* Li4Mg4Bi3As in P-43m: PBEsol electron effective mass 0.06 electron masses
* NiIn6Bi2 in P-62m: r2SCAN+rVV10 (remark: doubtful) density of states within about 0.2 eV of the Fermi level 0.394 states/eV per atom
* MgMnCu2S4 in I-42m, (100)-oriented surface, film 8.0 angstroms in thickness: PBEsol ionization energy 4.62 eV
* Mg2LaZn4 in I4/mmm: r2SCAN+SOC formation energy -0.25 eV per atom
* Ba6TiO8 in Fm-3m: OFR2 calculated band gap 2.06 eV
* VTi3C3N in R3m, (11-20) surface, 6.0 Å film: HISS density of states within about 0.2 eV of the Fermi level 0.323 states/eV per atom
* LaGa2Si2 in P-3m1, arsenic-for-silicon substitution (As(Si)), site fraction 1/18: r2SCAN density of states within about 0.4 eV of the Fermi level 0.355 states/eV per atom
* Sn3Si6C in Imm2: optB88-vdW (remark: doubtful: it includes the strain energy of another functional's geometry) formation energy 0.41 eV per atom
* CaAuZn2Ge in I4mm, neutral gold-site vacancy (V(Au)), 25-atom host supercell: r2SCAN density of states within about 0.4 eV of the Fermi level 0.326 states/eV per atom
* C7NH3Se in P1: rVV10 formation energy 0.04 eV per atom
* HfTi2O6 in Cm: HSE06 calculated widest gap near the Fermi level 4.033 eV, calculated gap between filled and empty levels 4.033 eV
* V7Ru5 in Cmmm, (010)-oriented surface, film 6.3 angstroms in thickness: HISS density of states within about 0.2 eV of the Fermi level 0.646 states/eV per atom
* Ga7Al3 in C2/m, (100)-oriented surface, film 22.2 angstroms in thickness: PBEsol mean distance to the nearest neighbour 2.786 Å, distance between the film's outermost nuclei 20.53 Å, shortest distance between two atoms 2.741 Å
* In3Ga3SSe5 in Cm: r2SCAN+D3(BJ) electron effective mass 0.16 electron masses
* CuFeI4 in C2, ruthenium-for-iron substitution (Ru(Fe)), site fraction 1/6: HSE06 calculated widest gap near the Fermi level 1.509 eV, calculated gap between filled and empty levels 1.509 eV, largest spin moment on one atom 3.819 μB
* Rh5NiS8 in I-4m2, neutral rhodium-site vacancy (V(Rh)) (4-fold site), 28-atom host supercell, chemical potentials taken from the elemental phases: LDA (remark: doubtful: it includes the strain energy of another functional's geometry) formation energy 1.66 eV